First-principles data

Task: estimate the r2SCAN+rVV10 result for CrBr2Cl [P1, #1] (remark: without LO-TO splitting).
Answer: top zone-centre optical mode 338 cm⁻¹

Q: What does r²SCAN give for TiSe2 [P42/mnm] (remark: without LO-TO splitting)?
A: The top zone-centre optical mode is 313 cm⁻¹.

Q: What does PBEsol give for SrCaNBr [P-3m1, #164] (remark: without LO-TO splitting)?
A: The top zone-centre optical mode is 464 cm⁻¹.

Task: estimate the EAM (force field) result for L12 TiNi3 [Pm-3m] (remark: without LO-TO splitting).
Answer: top zone-centre optical mode 339 cm⁻¹